Simulation summary

[RPBE ΔSCF on r²SCAN+rVV10 geometries] bare Co(0001), surface Co atom (bonded to 9 Co, and to S of the adsorbate; 0.1 Å above the adsorbate-free surface's top heavy atom; one of 3 alike) beside reacted SOCl2 (split into S (on Co), O (on Co) and 2 × Cl (on Co)), coverage 1.19 per nm² (remark: other products may be lower; about the mean of a spin-split line): core-level Co 2p3/2 binding-energy shift (relative to the substrate's own line) = -0.12 eV